Calculated properties

Measurements on TiO2 (I41/amd) find a band gap of 3.2 eV (anatase, bulk). With GW (G0W0 from PBEsol), we obtain for anatase (TiO2) a calculated E_gap of 3.74 eV.
Calculations on Ta2Ti2Si3Ge (space group Pmm2) (2 + 2 superlattice) with GGA-PBEsol yield a mean nearest-neighbour (NN) distance of tantalum for a coordination number of 12 of 2.817 Å.
Calculations on cubic Ta6SnSb (space group No. 200) (1 + 1 superlattice) with SCAN (remark: doubtful) yield an electronic density of states near the Fermi level (within about 0.4 eV) of 0.633 states/eV per atom.
With HSEsol, we obtain for a 2D sheet of PtSe2 (two layers, parallel, Se over Pt) a calculated direct band gap of 1.641 eV.